{"compound": "Mn substituting for Si at the (112)[1-10] symmetric tilt grain boundary in C11b MoSi2", "system": "substituting on the most open Si site, one solute atom per 0.82 nm²", "method": "DFT-r2SCAN", "remark": "not checked against measurements", "segregation energy relative to a substitutional site in bulk MoSi2 (negative = favorable segregation) [eV]": -0.31}
{"compound": "amorphous In-Ga-Zn oxide (In:Ga:Zn = 2:1:1)", "system": "Ga atom (bonded to 4 O; 3.74 Å from the defect) at an O vacancy (charge 0; the missing O was bonded to 2 In and 2 Zn; nearest metals Zn at 1.6 Å, Zn at 1.9 Å, In at 2.1 Å, In at 2.5 Å and Ga at 3.4 Å)", "method": "HSE06 on r²SCAN geometries", "remark": "such values missed their lab check; a learned potential made the glass", "⁷¹Ga NMR quadrupolar coupling parameter C_Q [MHz]": 19.4}
{"compound": "Al(CH3)Br2(ads) on Al3Sc(111) with Al/Sc termination", "method": "rev-vdW-DF2", "remark": "this method missed its lab check; some starts fell apart, so it may be short-lived", "chemisorption or physisorption energy (negative if bound) [eV]": -1.91, "ΔEf [Al(s), HBr(g), CH4(g), H2(g) reference] [eV]": -3.43}
{"compound": "HfSiO4 glass", "system": "reaction Hf-O + NH3 → Hf-NH2 + H-O of one molecule with one Hf-O bond, for a single typical 2.07 Å bond, target Hf 6-fold coordinated by O, leaving O attached to 1 Si and 2 Hf at 100° and 141° to the bond", "method": "r²SCAN+rVV10", "remark": "this method missed its lab check on reaction energies; a learned potential made the glass; other bonds change too; the search is unsure in glasses with a metal; the attacked bond doesn't fully break", "ΔG of reaction at 25 °C, 1 bar per gas [eV]": 1.13, "ΔG of reaction at 400 °C, 1 bar per gas [eV]": 1.79, "ΔG of reaction at 900 °C, 1 bar per gas [eV]": 2.63}